Computed values

Compound, Symmetry, Case, Theory, Remark, ⁶³Cu isotropic hyperfine constant [MHz]
monoclinic HfO2, P21/c, "Si on Hf's site next to interstitial Cu, charge +2, spin 1/2, about C1 symmetry, nucleus: Cu with 5 O at 1.91 to 2.24 Å, 1 Si at 2.52 Å and 1 Hf at 2.74 Å, part of the defect and with the most spin", DFT-HSE06, "transition-metal guests' couplings missed their lab check; much of the isotropic part may be the PAW potential's error; the orbital term is left out, and may be large", -317
BN, F-43m, "Cu on B's site, charge -1, spin 1/2, about Cs symmetry, nucleus: Cu with 4 N at 1.81 to 1.82 Å, part of the defect and with the most spin", PBEsol on HSE06 geometries, "transition-metal guests' couplings missed their lab check; much of the isotropic part may be the PAW potential's error; the orbital term is left out, and may be large", -110
α-Al₂O₃, -, "Cu at an interstitial site next to N substituting for O (Cuᵢ–N_{O}), charge +3, spin 3/2, about C1 symmetry, nucleus: Cu with 5 O at 1.91 to 1.98 Å, 1 N at 1.93 Å and 1 Al at 2.28 Å, part of the defect, 1.93 Å from the atom with the most spin", r2SCAN on HSE06 geometries, "transition-metal guests' couplings missed their lab check; much of the isotropic part may be the PAW potential's error; the orbital term is left out, and may be large", -166
MgO, Fm-3m, "Cu on Mg's site, charge +1, spin 1, about Oh symmetry, nucleus: Cu with 6 O at 2.03 Å, part of the defect and with the most spin", DD-PBE0 on HSE06 geometries, "transition-metal guests' couplings missed their lab check; much of the isotropic part may be the PAW potential's error; the orbital term is left out, and may be large", -334